First-principles data

Calculations on NaAuRe2O8 (I-4) (P = 4.5 GPa) with PBEsol yield a lattice constant a of 5.209 Å, a lattice constant c of 11.10 Å, a density of 7.942 g/cm³, a mean distance to the nearest neighbour of 1.851 Å, a shortest distance from Na to its first shell of neighbours of 2.389 Å and a longest distance from Na to its first shell of neighbours of 2.497 Å.
Calculations on Pb2FeNbO6 (P4/mmm) (+0.8% (001) biaxial strain) with r2SCAN yield a lattice constant a of 4.018 Å, a lattice constant c of 8.025 Å, a density of 8.447 g/cm³, a mean distance to the nearest neighbour of 2.127 Å, a shortest distance from Fe to its first shell of neighbours of 2.009 Å and a longest distance from Fe to its first shell of neighbours of 2.049 Å. As measured, unstrained PbNb0.5Fe0.5O3 (alloy, rhombohedral perovskite, R3m) has a density of 8.47 g/cm³ (ceramic, 298 K, X-ray density, X-ray diffraction).
With PBEsol, we obtain for Zn4SSeTe2 (P3m1) a lattice constant a of 4.085 Å, a lattice constant c of 13.40 Å, a density of 5.382 g/cm³ and a mean distance to the nearest neighbour of 2.463 Å.
Calculations on NiPt3GeSi3 (Pm) (-2.4% (010) biaxial strain) with PBE yield a lattice constant a of 5.414 Å, a lattice constant b of 3.692 Å, a lattice constant c of 5.861 Å, a density of 11.35 g/cm³, a mean distance to the nearest neighbour of 2.407 Å and a shortest distance from Ni to its first shell of neighbours of 2.367 Å.
With PBEsol, we obtain for In2Te5 (I4/m) (+1.5% uniaxial strain along [001]) a lattice constant a of 7.965 Å, a lattice constant c of 7.402 Å, a density of 6.136 g/cm³, a mean distance to the nearest neighbour of 2.861 Å, a shortest distance from In to its first shell of neighbours of 2.835 Å and a longest distance from In to its first shell of neighbours of 2.835 Å.
Calculations on TaNb3N4 (R-3m) with PBE yield a lattice constant a of 3.130 Å, a lattice constant c of 30.54 Å, a density of 9.915 g/cm³, a mean distance to the nearest neighbour of 2.201 Å, a shortest distance from N to its first shell of neighbours of 2.189 Å and a longest distance from N to its first shell of neighbours of 2.236 Å.
With PBEsol, we obtain for ordered Hf0.5Zr0.5N (C2/m) a lattice constant a of 12.11 Å, a lattice constant b of 3.142 Å, a lattice constant c of 5.444 Å, a density of 10.68 g/cm³, a mean distance to the nearest neighbour of 2.251 Å and a β of the conventional cell of 116.7 °.
With PBE, we obtain for BiRuO3 (R3c) (uniaxial [0001] strain of +0.75%) a lattice constant a of 5.786 Å, a lattice constant c of 12.84 Å, a density of 9.586 g/cm³, a mean distance to the nearest neighbour of 2.130 Å, a shortest distance from O to its first shell of neighbours of 2.067 Å and a longest distance from O to its first shell of neighbours of 2.078 Å.
Calculations on Zr5TiN6 (C2/m) with PBEsol yield a lattice constant a of 10.07 Å, a lattice constant b of 4.513 Å, a lattice constant c of 6.373 Å, a density of 7.108 g/cm³, a mean distance to the nearest neighbour of 2.224 Å and a β of the conventional cell of 108.4 °.
With PBE, we obtain for KLaSn2O6 (P4/mmm) (+1% biaxial strain in the (001) plane) a lattice constant a of 4.139 Å, a lattice constant c of 8.218 Å, a density of 6.033 g/cm³, a mean distance to the nearest neighbour of 2.219 Å, a shortest distance from Sn to its first shell of neighbours of 2.030 Å and a longest distance from Sn to its first shell of neighbours of 2.092 Å.
Calculations on HfSn2SiO8 (Pmmm) with r2SCAN yield a lattice constant a of 3.084 Å, a lattice constant b of 6.564 Å, a lattice constant c of 6.643 Å, a density of 7.062 g/cm³ and a mean distance to the nearest neighbour of 1.953 Å.
With PBE, we obtain for ordered In0.5Ga1.5O3 (Cm) (uniaxial [001] strain of +0.8%) a lattice constant a of 12.76 Å, a lattice constant b of 3.177 Å, a lattice constant c of 6.058 Å, a density of 5.835 g/cm³, a mean distance to the nearest neighbour of 1.913 Å and a shortest distance from O to its first shell of neighbours of 1.847 Å.
With rev-vdW-DF2, we obtain for PbSn2O3 (P4/nmm) a lattice constant a of 3.899 Å, a lattice constant c of 14.88 Å, a density of 7.233 g/cm³ and a mean distance to the nearest neighbour of 2.267 Å.
Calculations on HfRuP (P-62m) (-1% biaxial strain in the (11-20) plane) with PBEsol yield a lattice constant a of 6.335 Å, a lattice constant c of 3.706 Å, a density of 11.90 g/cm³, a mean distance to the nearest neighbour of 2.497 Å, a shortest distance from Hf to its first shell of neighbours of 2.642 Å and a longest distance from Hf to its first shell of neighbours of 3.346 Å. Experiment gives unstrained HfRuP (ordered Fe2P type, P-62m) a = 6.414, c = 3.753 Å.
With PBEsol, we obtain for TiPtPd2Si4 (Pm) (uniaxial [010] strain of -3%) a lattice constant a of 5.603 Å, a lattice constant b of 3.361 Å, a lattice constant c of 6.292 Å, a density of 7.962 g/cm³, a mean distance to the nearest neighbour of 2.460 Å and a shortest distance from Si to its first shell of neighbours of 2.424 Å.
Calculations on K2Hg3Te4 (P-43m) (P = 1 GPa) with PBEsol yield a lattice constant a of 6.956 Å, a density of 5.872 g/cm³, a mean distance to the nearest neighbour of 2.981 Å and a mean distance from the Hg site to its 4 nearest neighbours of 2.994 Å.